formula & case & method & mean bond length of Sc [Å] & mean bond length of Hf [Å] \\
\hline
scandium-doped tetragonal Hf0.75Zr0.25O2 (space group P42/nmc) with Sc on 6.25% of its cation sites and compensating vacancies on 1.56% of its O sites & no applied stress, one SQS realization with cell contents Hf23Zr7Sc2O63 & r2SCAN+rVV10 & 2.147 & 2.140 \\